DFT-r2SCAN run on NaC10NF14 (P-1), (010) surface finished: γ_surf = 0.03 J/m2
r²SCAN+rVV10 run on Hg3BeTe4 (P-43m), (100) surface finished: γ_surf = 0.27 J/m2
r²SCAN+rVV10 run on BeZnSn2As4 (I-4), (110) surface finished: γ_surf = 0.88 J/m2
r²SCAN+rVV10 run on (110) Y3NbO surface (Pm-3m, #221) finished: γ_surf = 1.52 J/m2
DFT-r2SCAN run on GdAu (Pm-3m), (221) surface finished: γ_surf = 1.08 J/m2
DFT-r2SCAN run on La3MgN (Pm-3m), (111) surface (remark: perhaps lowered by a distortion) finished: γ_surf = 0.91 J/m2
DFT-r2SCAN run on (100) Y4Ni2GaGe4 surface (C2/m, #12), NSP calculation finished: γ_surf = 1.23 J/m2
DFT-r2SCAN run on NbO(AsO4) (Cc), (11-1) surface finished: γ_surf = 0.91 J/m2